Calculations on B-site La in c-BN (neutral, 1e20 defects/cm³) with HSE06 (partly with r2SCAN force constants) + T-matrix and Boltzmann transport (remark: the same calculation in r2SCAN missed its lab check; from a small supercell, whose images affect the defect strongly) yield a mean phonon-defect scattering rate from the mass change alone (3 THz) of 3.8 ns⁻¹, a mean phonon-defect scattering rate from the mass change alone (4 THz) of 21 ns⁻¹, a mean phonon-defect scattering rate from the mass change alone (6 THz) of 990 ns⁻¹, a mean phonon-defect scattering rate from the mass change alone (8 THz) of 200 ns⁻¹, a mean phonon-defect scattering rate from the mass change alone (12 THz) of 64 ns⁻¹ and a mean phonon-defect scattering rate from the mass change alone (16 THz) of 57 ns⁻¹.
With transition-state theory on ωB97M-V//r2SCAN+rVV10, we obtain for the reaction O-H* + Si(nPr)(OMe)3 → O-Si(nPr)(OMe)2* + MeOH (Si(nPr)(OMe)3 = trimethoxy(propyl)silane) on amorphous Ta2O5 with 4.7 OH/nm² (1.27 nm² cell, gas at 10 Pa) (remark: r2SCAN+rVV10 missed its lab check on sticking probabilities; one patch of a glass that a learned potential made; other bonds change too; the saddle may be that of another motion; the slab has a lower form) a log10 of the reverse rate constant in s⁻¹ (250 °C) of -3.2.
With HSE06 on r2SCAN geometries, we obtain for a Zn atom (bonded to 4 O; 3.73 Å from the defect) at an O vacancy holding one H (charge +1; as H on metal; the missing O was bonded to 2 In, 1 Ga and 1 Zn; nearest metals In at 2.0 Å, In at 2.2 Å, Zn at 2.5 Å, Ga at 2.8 Å and Zn at 3.6 Å) in non-crystalline In–Ga–Zn oxide with [In]:[Ga]:[Zn] = 5:1:3 (remark: such values missed their lab check; a learned potential made the glass; the structure isn't a minimum in HSE06) a quadrupole coupling C_Q of ⁶⁷Zn of 18.2 MHz.
Calculations on the gas-phase electron-impact dissociative ionization CrO2Cl2 + e⁻ → Cl⁺ + CrO2Cl + 2e⁻ with ωB97M-V//ωB97X-D3(BJ) (remark: not checked against measurements; unsure, as CCSD(T) disagrees; the double hybrid and the other functionals disagree) yield a thermochemical threshold energy at 0 K of 15.72 eV.
Calculations on the reaction Hf(NO3)4 → HfN4O12* (with its ring open) at a full inhibitor layer of butanethiol (bound by BuSH → C4H9S* + ½ H2; 5.7 per nm²), less one molecule per cell, on bare Ru(0001) (1.57 nm² cell, gas at 10 Pa) with transition-state theory on r2SCAN+rVV10 (remark: not checked against measurements; from a constrained structure, not a true saddle; the adsorbed precursor is ionized, so this holds only at about one per cell; the inhibitors move aside, over an unknown barrier; the top may be a constrained point on the way into the layer; with estimated vibrations) yield a log10 of the prefactor of the reaction from the adsorbed state in s⁻¹ (250 °C) of 12.3 and a log10 of the rate constant of the reaction from the adsorbed state in s⁻¹ (250 °C) of 12.8.
Calculations on an O atom (bonded to 1 Ga and 2 Zn; 3.28 Å from the defect) at an O vacancy holding one H (charge +1; as H on metal; the missing O was bonded to 1 In and 3 Zn; nearest metals Zn at 1.9 Å, Zn at 1.9 Å, Zn at 2.3 Å, In at 2.4 Å and Ga at 3.6 Å) in InGaZnO4 quenched into the amorphous state at 270 K ps⁻¹ with r²SCAN (remark: such values missed their lab check; a learned potential made the glass) yield a quadrupole coupling C_Q of ¹⁷O of 3.75 MHz and a field-gradient asymmetry η of 0.25.
Calculations on a coherent, periodic (111) multilayer of perovskite-phase SrTiO3 and BaTiO3 (3 and 1 cation planes in turn, stress-free, space group Cm) with PBEsol (remark: not checked against measurements; its symmetry isn't settled) yield a lowest zone-center optical phonon (40-atom cell, no LO-TO splitting) of 6 cm-1 and a highest zone-center optical phonon (40-atom cell, no LO-TO splitting) of 816 cm-1.
With binary-encounter-Bethe (BEB) theory on Hartree-Fock orbitals with an ωB97M-V threshold, we obtain for gaseous LuI2 (name: lutetium diiodide) (remark: not checked against measurements; Hartree-Fock's electronic state may differ from DFT's) a total electron-impact ionization cross section at 8 eV of 0.197 Å², a total electron-impact ionization cross section at 10 eV of 0.539 Å², a total electron-impact ionization cross section at 12 eV of 2.23 Å², a total electron-impact ionization cross section at 15 eV of 5.36 Å², a total electron-impact ionization cross section at 20 eV of 9.08 Å² and a total electron-impact ionization cross section at 30 eV of 12.8 Å².
Calculations on the reaction [C4H7O]* + Ru(EtCp)2 → EtCp* + [C4H7O]Ru(EtCp)* (Ru(EtCp)2 = bis(ethylcyclopentadienyl)ruthenium) at a full inhibitor layer of butanal (bound by butanal → C4H7O* + ½ H2; 6.1 per nm²), less one molecule per cell, on bare Co(0001) (1.47 nm² cell, gas at 10 Pa) with transition-state theory on rev-vdW-DF2//r2SCAN+rVV10 (remark: not checked against measurements; a structure isn't fully relaxed; from a constrained structure, not a true saddle; the reference layer relaxed to a lower form; with estimated vibrations) yield a log10 of the rate constant of the reaction from the adsorbed state in s⁻¹ (250 °C) of -44.8.
With LAK on r2SCAN geometries, we obtain for a Ga atom (bonded to 4 O at 1.81 to 1.90 Å) in non-crystalline In–Ga–Zn oxide with [In]:[Ga]:[Zn] = 1:3:6 (defect-free, quenched sample 1) (remark: such values missed their lab check; a learned potential made the glass) a quadrupole coupling C_Q of ⁷¹Ga of -19.0 MHz.
With PBE0-D3(BJ)/SMD//B3LYP-D4 with 12 explicit outer waters, we obtain for the aqueous equilibrium [Al(H2O)6]³⁺ + C6H6NO6³⁻ ⇌ [Al(C6H6NO6)(H2O)2] + 4 H2O (ligand, in any protonation state: nitrilotriacetate) (remark: the same calculation in ωB97M-V/SMD missed its lab check; the method's mean absolute error on like measurements is 2.2 log units) a log10 of the binding constant at 25 °C of 26.2.
Calculations on the gas-phase reaction Ta(NtBu)Et3 → Ta(NtBu)Et2 + Et with ωB97M-V//PBE0-D3(BJ) yield a bond dissociation enthalpy at 298 K of 310.8 kJ/mol, a Gibbs energy of reaction at 298 K and 1 bar of 258 kJ/mol, a Gibbs energy of reaction at 500 K and 1 bar of 220 kJ/mol and a Gibbs energy of reaction at 700 K and 1 bar of 182 kJ/mol.
Calculations on Ti at the coincidence interface of Mo(110) with Ti-terminated TiN(111) (one solute atom per 0.98 nm², matched at 14:13 surface cells, rotated by 0.8°, TiN strained by 0.2% and -2.7%) with r²SCAN (remark: this method missed its lab check; an idealized interface, with no sites tried inside the TiN) yield a Rice-Wang change in the work of separation per solute atom (negative if embrittling) (solute on the TiN fracture surface) of 1.23 eV and a change in the work of separation per area (solute on the TiN fracture surface) of 0.20 J/m².
Calculations on MoO2Cl2 adsorbed on a full inhibitor layer of aniline (bound by aniline → C6H6N* + H*; 1.4 per nm²) on dried a-SiO2 with strained, exposed Si sites and 1.4 free OH/nm² (1.45 nm² cell) with HSE06-D3(BJ)//r2SCAN+rVV10 (remark: not checked against measurements; one patch of a glass that a learned potential made; the slab has a lower form) yield a molecular adsorption energy (negative if bound) of -0.82 eV.
With PBE0-D3(BJ)//ωB97X-D3(BJ), we obtain for the exit-channel complex of the gas-phase Si(OCH3)3(CH2CH2CH3) + HOSiH2OSiH2OH → Si(OCH3)2(CH2CH2CH3)(OSiH2OSiH2OH) + CH3OH reaction (singlet; second reactant: a molecular model of a pair of neighbouring silanols; surface modeled: silica) (remark: not checked against measurements) an enthalpy at 298 K relative to the separated reactants of -82.1 kJ/mol.
Calculations on H2O adsorbed on a full inhibitor layer of acetic acid (bound by AcOH + OH* → C2H3O2* + H2O; 4.1 per nm²) on amorphous TiO2 with 4.1 OH/nm² (1.46 nm² cell) with r2SCAN+rVV10 (remark: includes a rearrangement of the surface; one patch of a glass that a learned potential made) yield a shortest distance from the molecule's O to the surface's Ti of 2.22 Å, a shortest distance from the molecule's H to the surface's O of 1.39 Å, an elongation of the molecule's most stretched O-H bond on adsorption of 13 % and a net Bader charge of the adsorbed molecule of 0.01 e.
With ωB97M-V//ωB97X-D3(BJ), we obtain for the gas-phase dissociation GaMe2(nPr)⁺ → GaMe(nPr) + CH3⁺ (remark: not checked against measurements) a dissociation energy at 0 K of 4.94 eV.
Calculations on Y-doped ferroelectric ZrO2 (Pca21, 6.25% cation substitution, 1.56% of O sites vacant for charge compensation) with dopants filling adjacent (001) cation planes one after another (stress-free, Zr30Y2O63 cell, single domain, axis 1 the long one and 3 along the polarization as counted from fluorite) with r2SCAN+rVV10 (remark: not checked against measurements) yield an elastic constant C11 of 347 GPa, an elastic constant C22 of 397 GPa, an elastic constant C33 of 398 GPa, an elastic constant C23 of 136 GPa, an elastic constant C13 of 111 GPa and an elastic constant C12 of 143 GPa.
With HSE06-D3(BJ)//r2SCAN+rVV10, we obtain for the etch step (*Si)(*SiH)2SiF + H2O(g) → (*SiH)2SiF(OH) + *SiH (H2O breaking the Si-Si back bond) on Si(110), with one H on each top Si atom (1.25 nm² cell) (remark: its k-points omit Γ, so the gap may be too wide) a calculated gap of the thin slab with its surface states (before the step) of 2.51 eV, a highest occupied level of the slab (before the step, relative to vacuum) of -5.69 eV, a lowest unoccupied level of the slab (before the step, relative to vacuum) of -3.18 eV, a calculated gap of the thin slab with its surface states (at the transition state) of 2.41 eV and a calculated gap of the thin slab with its surface states (with the products adsorbed) of 2.55 eV.
With HSE06 on r2SCAN geometries, we obtain for a Ga atom (bonded to 4 O; 3.51 Å from the defect) at interstitial H (charge +1; as a hydroxyl; nearest metals Zn at 2.3 Å, Ga at 2.4 Å, Ga at 2.7 Å, Zn at 2.8 Å and Zn at 3.2 Å) in amorphous In-Ga-Zn oxide (In:Ga:Zn = 1:1:4) (remark: such values missed their lab check; a learned potential made the glass; includes a lasting rearrangement of the glass) a quadrupole coupling C_Q of ⁷¹Ga of -14.2 MHz.
With PBEsol on HSE06 geometries, we obtain for N-site O complexed with Si-site P in beta-Si3N4 (P63/m) (charge -1, spin 1/2, on the N site with 3 Si at a mean 1.73 Å, about C1 symmetry, nucleus: P with 2 N at 1.74 to 1.76 Å, part of the defect and with the most spin) (remark: this charge is never the stable one; the isotropic part lacks core polarization; in a test radical the isotropic part was over 25% off the all-electron value) an isotropic ³¹P hyperfine coupling a of 239 MHz and an axial ³¹P hyperfine coupling b (A∥ = a + 2b) of 237 MHz.
With LAK ΔSCF on r2SCAN geometries, we obtain for an O atom (bonded to 2 Hf at 2.00 to 2.05 Å and 1 Ti at 2.02 Å; 2.0 Å into the amorphous HfO2 from the electrode's outer plane) in a stack of non-crystalline HfO2 confined between the (001) faces of two Ti3AlC electrodes (remark: atoms' shifts narrowly missed their lab check; one small model of the interface; the stack's own moments are left out; the oxide's binding energies are probably too high) a core-level O 1s binding energy (from the Fermi level, calibrated to one measured line) of 530.79 eV.
With ωB97M-V without VV10//ωB97X-D3(BJ), we obtain for gaseous MoCl3(OEt) (name: trichloro(ethoxo)molybdenum) (remark: not checked against measurements) a mean static electronic polarizability of 17.2 Å³.
Calculations on the gas-phase proton-transfer reaction WCl5 + HCOOH → W(HCOO)Cl4 + HCl with PBE0-D3(BJ)//ωB97X-D3(BJ) (remark: the same calculation in ωB97M-V missed its lab check on activation energies; strong spin-orbit coupling is left out) yield an activation enthalpy at 298 K (from separated reactants, doublet path) of 9.7 kJ/mol.